Simulation summary

DFT-PBEsol gives 1L-In₂S₃ (α-In₂Se₃ type) (εxx = εyy = -1%, uniform P → −P switching in a fixed cell) (remark: not checked against measurements) a switching barrier of 22.20 meV per 5-atom cell.
LAK on r²SCAN geometries predicts that a Zn atom (neighbours O at 1.90, 1.91, 1.99 and 2.03 Å; nearest metal Zn at 2.86 Å; 4.37 Å from the defect) at an O vacancy holding two H (charge +1; as two H on metals; the missing O was bonded to 3 In and 1 Zn; nearest metals Zn at 1.7 Å, In at 2.3 Å, In at 2.3 Å, In at 2.5 Å and Zn at 3.0 Å) in amorphous InGaZnO4 (remark: a learned potential made the glass; the structure isn't a minimum in HSE06; the isotropic part lacks core polarization; this form is never the stable one in HSE06) has a contact hyperfine coupling to the Zn-67 nucleus of 6.0 MHz, a ⁶⁷Zn hyperfine principal value (smallest in magnitude) of 4.8 MHz, an intermediate-magnitude principal value of the ⁶⁷Zn hyperfine tensor of 5.3 MHz and a largest-magnitude principal value of the ⁶⁷Zn hyperfine tensor of 8.0 MHz.
PBE0-D3(BJ)//ωB97X-D3(BJ) predicts that the gas-phase dissociative ionization e⁻ + CF3C≡CH → CF2CCH + F⁺ + 2 e⁻ (parent molecule: 3,3,3-trifluoropropyne) has a thermochemical threshold at 0 K of 22.14 eV.
scalar-relativistic r²SCAN predicts that the antimony–thallium neutral-atom pair in isolation (lowest state found, referenced to the free atoms) (remark: not checked against measurements; lacks spin-orbit coupling, which matters here) has an interaction potential at an internuclear distance of 1.2 Å of 145.6 eV, an interaction potential at an internuclear distance of 1.3 Å of 93.95 eV, an interaction potential at an internuclear distance of 1.4 Å of 60.95 eV, an interaction potential at an internuclear distance of 1.5 Å of 39.64 eV, an interaction potential at an internuclear distance of 1.6 Å of 25.70 eV and an interaction potential at an internuclear distance of 1.8 Å of 10.41 eV.
r²SCAN with HSE06 band edges predicts that an Er atom occupying an Al lattice site (ErAl) in wurtzite AlN (P6₃mc) (μ_Er = 0 eV and μ_Al = 0 eV, referenced to the elements) (remark: not converged with the cell's size; the guest's 4f shell is frozen; not checked against measurements) has a defect formation energy at the valence band maximum (q = 0) of 1.30 eV, a defect formation energy at the valence band maximum (q = -1) of 7.23 eV and a ΔHf (EF = E_VBM + Eg/2) of 1.30 eV.
r²SCAN ΔSCF on r²SCAN+rVV10 geometries gives a Si atom (in C3H9Si; bonded to 3 C, and to O of the surface) of reacted SiHMe3 (split into C3H9Si (on O) and H (on Si)) on dehydrated amorphous SiO₂ surface exposing strained silicon atoms and bearing 1.4 free OH groups per square nanometer (adsorbate coverage of 0.69 per nm²) (remark: its lab check passed, but had no case like this; one small patch, and a learned potential made the glass; the surface is metastable, as it has a lower form; other products may be lower) a Si 2p3/2 binding energy (referenced to the vacuum level of the adsorbate-free surface, calibrated to one measured line) of 106.56 eV, an EB(Si 2p3/2) − EB(substrate Si 2p3/2) of -2.25 eV, an initial-state part of BE(Si 2p3/2) − BE(substrate Si 2p3/2) of -2.02 eV and a core-hole screening contribution to the Si 2p3/2 BE shift relative to the substrate signal of -0.23 eV.
rev-vdW-DF2//r²SCAN+rVV10 gives a neutral Sc atom on Ga's site in bare GaN(0001)-2×2 surface with Ga adatoms (in-plane supercell area 1.05 nm²) (remark: r2SCAN+rVV10 missed its lab check) a segregation energy from the fifth atomic layer to an adatom's place (negative if favourable) of 2.58 eV, a segregation energy from the fifth atomic layer to the top atomic layer (a site that bears an adatom) (negative if favourable) of 0.25 eV, a segregation energy from the fifth atomic layer to the top atomic layer (a threefold site) (negative if favourable) of -0.65 eV and an E_seg (atomic layer 5 → 3, negative if favorable) of -0.11 eV.
r²SCAN+rVV10 predicts that the etch step *MoI + *I → MoI2(g) (the Mo is an adatom, and takes I from the terrace) on Mo(110) at a terrace loading of 3.6 I/nm² (1.12 nm² slab cell) (remark: other bonds change too) has a ΔZPE‡ of -0.01 eV.